First-principles data

[r2SCAN+rVV10] tetragonal CsPd2Bi4 in #123: highest plasma frequency of any direction = 5.11 eV, difference between the highest and the lowest plasma frequency = 3.61 eV
[r2SCAN+rVV10] ThTe in Pm-3m, wavelength: 633, thickness: 10: least plasma energy over polarisations = 4.38 eV, reflectance at 633 nm = 42 %, plasmonic quality −ε1/ε2 at 633 nm = 0.00, lightness L* = 67, redness a* = 2, yellowness b* = 14
[r2SCAN+rVV10] FeNiP4 in P21/c, no spin: formation energy = -0.4 eV per atom
[HSE06] orthorhombic RbCl3 in #62: calculated band gap = 4.0 eV